Calculations on the point defect As_{Se} (site 2 of 5) in W₂Ta₂Se₅Te₃ [P3m1] (1 of 15 replaced) with PBE+D3(BJ) yield a substitutional energy of 1.7 eV.